First-principles data

a ZrOsAs(10-10) slab (space group P-62m, No. 189) (film thickness 17.0 Å) was studied in DFT-PBEsol, where its DOS near E_F (about ±0.2 eV) equals 0.583 states/eV per atom.

A substitutional nickel impurity at the molybdenum site (NiMo) in D019 MoCo3 (1-in-6 replacement) was studied in DFT-PBEsol (remark: doubtful: the average over energy may be far from the value at the Fermi level itself, and can even change the other way), where its DOS near E_F (about ±0.4 eV) equals 1.062 states/eV per atom.

Rh8Al7Sb (space group Fd-3m, No. 227) (well-separated dopants) was studied in r²SCAN+rVV10, where its DOS near E_F (about ±0.4 eV) equals 0.522 states/eV per atom.

an AgZn4(001) slab (space group Immm, No. 71) (film thickness 13.6 Å) was studied in DFT-r2SCAN, where its DOS near E_F (about ±0.2 eV) equals 0.285 states/eV per atom.

Within HSE03, a substitutional vanadium impurity at the iridium site (site 1 of 2) in TaIr (space group Pmma, No. 51) (1-in-12 replacement) is found to have a DOS near E_F (about ±0.4 eV) of 0.655 states/eV per atom.

Within HISS, an Y4Ru3Ni(100) slab (space group I4/mmm, No. 139) (film thickness 4.7 Å) is found to have a DOS near E_F (about ±0.2 eV) of 0.544 states/eV per atom.

The (001) surface of LaRhGe2 (space group Cmcm) (6.5 Å film) was studied in r²SCAN+D3(BJ)-ATM, where its DOS near E_F (about ±0.2 eV) equals 0.504 states/eV per atom.

a HfNb2Mo(110) slab (space group P4/mmm, No. 123) (film thickness 6.8 Å) was studied in DFT-HSE06 (remark: doubtful: it includes the strain energy of another functional's geometry), where its E_surf equals 2.24 J/m^2.

Pb substituting for Ru (site 2 of 2) in Ru2Si (space group Pnma) (1 in 16) was studied in r²SCAN+rVV10, where its DOS near E_F (about ±0.4 eV) equals 0.679 states/eV per atom.

Ni2AuZn (space group I-4m2) was studied in SevenNet-l3i5 (machine-learned potential), where its cell volume per atom equals 13.5 Å3/atom.

Within DFT-PBEsol, a substitutional iron impurity at the gallium site (FeGa) in Ti2GaN (space group P6_3/mmc, No. 194) (1-in-8 replacement) is found to have an a-axis lattice constant of 2.971 Å, a c lattice constant of 13.16 Å, a mean dopant-site bond length (CN = 12) of 2.846 Å and a relative change in mean atomic volume of -0.672 %.

Within DFT-HSE06, ordered K1.75Li0.25O (space group P-43m, No. 215) (remark: doubtful: the cell and its end members may not have kept one structure) is found to have a ΔE_mix vs. Fm-3m Li2O and Fm-3m K2O of 124.0 meV atom⁻¹.

a La6PAs5(010) slab (space group C2/m, No. 12) (film thickness 12.9 Å) was studied in GAM (remark: doubtful: it includes the strain energy of another functional's geometry), where its E_surf equals 0.90 J/m^2.

a CsMnBiCl6(11-20) slab (space group P312, No. 149) (film thickness 13.7 Å) was studied in DFT-PBEsol, where its electron affinity equals 3.61 eV.

Within HISS, a (10-10) film of Y2Pt4InAl (about 8 Å thick, with Ni for the outermost Pt) is found to have a workfunction of 3.51 eV.

A neutral radium vacancy (VRa) in Ra2YOsO6 (space group I4/mmm, No. 139) (40-site supercell) was studied in DFT-r2SCAN (remark: not the ground state), where its net μ_spin per cell equals 10 μB and its largest atomic spin magnetic moment equals 1.317 μB.

Within SevenNet-l3i5 (machine-learned potential), a neutral calcium vacancy (VCa) (8-fold site) in Ca2AsH (space group Cmcm, No. 63) (relative to the pure elements, supercell of 32 atoms) is found to have an energy of formation of 2.95 eV.

Within DFT-r2SCAN, a substitutional aluminum impurity at the boron site (AlB) (6-fold site) in Nb7Ru6B8 (space group P6/m, No. 175) (1-in-16 replacement) is found to have an energy of substitution of 1.06 eV.

A substitutional bismuth impurity at the germanium site (BiGe) (site 2 of 2) in ordered Sn0.25Ge0.75O2 (space group C2, No. 5) (1-in-6 replacement) was studied in DFT-r2SCAN, where its net μ_spin per cell equals 1 μB and its largest atomic spin magnetic moment equals 0.293 μB.

Within EAM (force field), FePt2Au (space group P4/mmm, No. 123) (remark: doubtful: it relaxed to a cell whose proportions differ from the given one's by over 8%) is found to have a lowest ω_opt(Γ) (< 0 if imaginary) of 75.37 cm^-1.

Within r²SCAN+D3(BJ), Hf2TiS4Se2 (space group C2/m) is found to have a calculated smallest valence-to-conduction band gap at the same k-point of 0.638 eV.

Within SevenNet-l3i5 (machine-learned potential), LaScPd5PtSi (space group Cm, No. 8) is found to have an enthalpy of formation of -0.90 eV atom⁻¹.

Within PET-MAD-S 1.6 (machine-learned potential), FrK2NbO4 (space group I-42m, No. 121) is found to have an incompressibility of 35 GPa.

A (100) film of CdHgS2 (about 10 Å thick ({110} on the underlying cubic axes)) was studied in DFT-HSE06, where its calculated smallest valence-to-conduction band gap at the same k-point equals 1.913 eV.

a ScPt2In(110) slab (space group Fm-3m, No. 225) (film thickness 6.9 Å) was studied in r²SCAN+SOC (remark: doubtful), where its DOS near E_F (about ±0.2 eV) equals 0.521 states/eV per atom.

Within DFT-r2SCAN, Mo substituting for W in WAl5 (space group C2/c) (1 in 6) is found to have an energy of substitution of -0.55 eV.

a tetragonal double perovskite Cs2AgAuCl6(100) slab (film thickness 3.6 Å) was studied in DFT-r2SCAN, where its electron affinity equals 4.97 eV.

MgTm (space group Pm-3m, No. 221) was studied in DFT-r2SCAN, where its enthalpy of formation equals 0.02 eV atom⁻¹.

ZrTiI5Br (space group Cm, No. 8) was studied in rev-vdW-DF2 (remark: doubtful: the k-mesh, or the interpolation on it, may be too coarse), where its largest atomic spin magnetic moment equals 0.652 μB.

Within DFT-r2SCAN, a Mg2GeSi2O8(001) slab (space group C2/m, No. 12) (film thickness 22.9 Å) is found to have an electron affinity of 3.69 eV.

Within DFT-r2SCAN, a thin film exposing the (001) face of MgScPt (~8 Å thick, indexed on the ordered crystal's axes, outermost Sc replaced by Ti) is found to have a workfunction of 3.99 eV.

a Sc2MnC2(001) slab (space group C2/m, No. 12) (film thickness 10.8 Å) was studied in DFT-r2SCAN, where its E_surf equals 2.14 J/m^2.